First-principles data

formula, case, theory, valence band maximum below the vacuum level [eV]
AlGaN₂, "thin film exposing the (11-20) face, about 8 Å thick", PBEsol, 5.76
rock-salt yttrium mononitride, "(001) surface, 12.1 Å film", PBEsol, 3.27